Computed values

NH3 on N/Ru(0001) at an N precoverage of 5.9 atoms/nm², A = 1.02 nm² by r2SCAN+rVV10//rev-vdW-DF2 (remark: the same calculation in rev-vdW-DF2 missed its lab check on clean surfaces) -> ΔE_ads (negative for stable adsorption) -1.69 eV, change in adsorbate binding energy from the clean surface (positive = weakened, negative = strengthened) -0.38 eV